Task: estimate the vdW-DF2 result for a substitutional platinum impurity at the palladium site in CsCl-type LiPd (space group Pm3̄m) (1 out of 16) (remark: doubtful: it includes the strain energy of another functional's geometry).
Answer: substitution energy E_sub -0.19 eV

Task: estimate the revPBE result for a substitutional bromine impurity at the selenium site in Cd₂HgSeTe₂ (space group P3m1) (1 out of 4) (remark: doubtful: it includes the strain energy of another functional's geometry).
Answer: substitution energy E_sub 0.34 eV